Computed values

| Compound | Space group | System | Functional | Remark | Result |
|---|---|---|---|---|---|
| C | Fd-3m | (001) biaxial strain, ε = +0.5% | PET-MAD-S 1.6 (machine-learned potential) | - | E_strained − E_unstrained 0.871 meV atom⁻¹; average of the two in-plane principal stresses (tension taken as positive) 5.145 GPa |
| NbAs | I4_1md | (001)-plane biaxial strain: +2.4%, cell clamped out of plane | CHGNet 0.3.0 (machine-learned potential) | - | E_strained − E_unstrained 17.82 meV atom⁻¹; average of the two in-plane principal stresses (tension taken as positive) 5.879 GPa |
| Yb2SO | P4/mmm | (001)-plane biaxial strain: +2%, cell clamped out of plane | DFT-PBEsol | 4f levels left out | E_strained − E_unstrained 9.544 meV atom⁻¹; average of the two in-plane principal stresses (tension taken as positive) 4.229 GPa |
| Pt2Al3 | P-3m1 | -2.4% biaxial strain in the (0001) plane, other dimensions held | MEAM (force field) | - | E_strained − E_unstrained 25.14 meV atom⁻¹; average of the two in-plane principal stresses (tension taken as positive) -11.02 GPa |
| KFeSe2 | C2/c | +3% biaxial strain in the (001) plane | PET-OMat-S (machine-learned potential) | not the ground state | E_strained − E_unstrained 4.013 meV atom⁻¹; average of the two in-plane principal stresses (tension taken as positive) 0.741 GPa |
| MgZnO2 | Cm | (100) biaxial strain, ε = -1% | DFT-PBEsol | - | E_strained − E_unstrained 1.467 meV atom⁻¹; average of the two in-plane principal stresses (tension taken as positive) -2.002 GPa |
| SnSi3 | P3m1 | +1.6% uniaxial strain along [11-20] | MS2 | doubtful: it includes the strain energy of another functional's geometry | E_strained − E_unstrained 0.841 meV atom⁻¹ |
| Pb4Sn3S5Se2 | R3m | (0001)-plane biaxial strain: -3%, cell clamped out of plane | PET-MAD-S 1.6 (machine-learned potential) | - | E_strained − E_unstrained 18.44 meV atom⁻¹; average of the two in-plane principal stresses (tension taken as positive) -3.897 GPa |
| Hg2Zn5S6Te | R3m | (0001) biaxial strain, ε = -1% | DFT-PBEsol | - | E_strained − E_unstrained 2.077 meV atom⁻¹; average of the two in-plane principal stresses (tension taken as positive) -1.239 GPa |
| AlBN2 | R3m | (0001) biaxial strain, ε = -2% | DFT-PBEsol | - | E_strained − E_unstrained 12.66 meV atom⁻¹; average of the two in-plane principal stresses (tension taken as positive) -12.61 GPa |
| TaVO5 | Pnma | (001) biaxial strain, ε = -2.4% | PET-OMat-S+D3(BJ) (machine-learned potential) | - | E_strained − E_unstrained 9.425 meV atom⁻¹; average of the two in-plane principal stresses (tension taken as positive) -3.735 GPa |
| Nb4InC3 | P63/mmc | -0.8% uniaxial strain along [0001] | SevenNet-l3i5 (machine-learned potential) | - | E_strained − E_unstrained 0.782 meV atom⁻¹; tension-positive uniaxial stress -2.294 GPa |